1. Au₂HgSiSe₄ [I-42m]: HISS theoretical band gap 0.46 eV